Computed values

PET-OMAD-S (machine-learned potential) gives NbRhPb (F-43m) a V/N of 20.0 Å³ per atom.
r²SCAN+D3(BJ)-ATM predicts that BaHSI (P6₃mc) has a V/N of 33.4 Å³ per atom.
PET-MAD-S 1.6 (machine-learned potential) predicts that Zn₆S₂Te₃Se (Cm) has a V/N of 24.5 Å³ per atom.
DFT-r2SCAN gives Ag2ScAlO4 (P-3m1) (1 + 1 superlattice) a V/N of 12.4 Å³ per atom.
DFT-PBEsol gives LaPdCu₂ (R3m) a V/N of 18.7 Å³ per atom.
GAM predicts that CuHg2GaTe3S (P1) has a V/N of 31.8 Å³ per atom.
HSE06+D3 predicts that 3R-MoSe₂ (-1% uniaxial deformation along [112̄0]) has a V/N of 20.0 Å³ per atom.
DFT-PBEsol gives ordered Zr₀.₂₅Ti₀.₇₅S₂ (R3̄m) (at 6 GPa) a V/N of 17.8 Å³ per atom.
DFT-PBEsol gives GeCd₂Zn₃O₆ (R3) a V/N of 13.4 Å³ per atom.
SevenNet-l3i5+D3(BJ) (machine-learned potential) predicts that HgIn₄As₄Te (R3m) has a V/N of 29.8 Å³ per atom.
DFT (LDA) gives chalcopyrite CuTlTe₂ (-1.5% equibiaxial strain in (001)) a V/N of 29.9 Å³ per atom.
DFT-PBEsol predicts that NiLi₇ (Fm3̄m) has a V/N of 15.8 Å³ per atom.